Simulation summary

1. gaseous Hf(OMe)4(NCMe), name: (acetonitrile)tetramethoxohafnium: B2GP-PLYP-D3(BJ)//ωB97X-D3(BJ) (remark: not checked against measurements; the ion may have a lower form) electron affinity (adiabatic) 0.20 eV
2. insertion channel of the gas-phase GeH2 + MoCl5 reaction leading to Mo(GeH2Cl)Cl4: r²SCAN-D4//ωB97X-D3(BJ) (remark: the same calculation in ωB97M-V missed its lab check on transition metals' reaction enthalpies; the bond is only partly broken in the product) enthalpy of reaction at 298 K -213.4 kJ/mol
3. bare monoclinic HfO2(-111), band of the C-H stretch of CH3 bonded to N (the lower in wavenumber of 2 such; one mode per cell) at the reacting site after the step SiMe2(NMe2)2 → SiMe2(NMe2)* + NMe2*, 1.3 nm² cell: rev-vdW-DF2 (remark: the product may have lower forms) average length of the stretching bonds 1.101 Å
4. Pt in No. 225, tensile loading in the [111] direction, uniaxial stress state: RPBE (remark: sensitive to the electronic smearing) true stress at 1% elongation 1.41 GPa, true stress at 2.5% elongation 3.52 GPa